Formula  Symmetry  System  Method  Work function Φ [eV]
ScMgS2  R-3m, no. 166  (11-20) slab, 9.0 Å thick layer  LDA  3.36